First-principles data

Task: estimate the PBE result for a (0 0 1)-oriented surface of orthorhombic perovskite NaTaO3 (Pnma) (thickness t = 11.1 Å).
Answer: mean distance to the nearest neighbour 2.007 Å, distance between the film's outermost nuclei 10.39 Å and shortest distance between two atoms 1.815 Å